Calculated properties

With r2SCAN meta-GGA, we obtain for NbTiCN [R3m, #160] a net magnetic moment of 0.00 μB/atom.

With r²SCAN+rVV10, we obtain for BiTa3 [P4/nmm, #129] a net magnetic moment of 0.00 μB/atom.

With DFT-LDA, we obtain for Pd9S8 [Fm-3m, #225] a net magnetic moment of 0.00 μB/atom.

With r2SCAN meta-GGA, we obtain for GaCu3S4 [P2221, #17] a net magnetic moment of 0.00 μB/atom.

Calculations on Pd6K7Se12I [R3m, #160] with HSE06 hybrid DFT yield a net magnetic moment of 0.00 μB/atom.

Calculations on Cu3AsO4 [Pmn21, #31] with r²SCAN+U yield a net magnetic moment of 0.00 μB/atom.

With r²SCAN+rVV10, we obtain for In5Tl6Cs7 [R3c, #161] a net magnetic moment of 0.00 μB/atom.

With r²SCAN+rVV10, we obtain for Hg3Cd5As4Br4 [P2/m] a net magnetic moment of 0.00 μB/atom.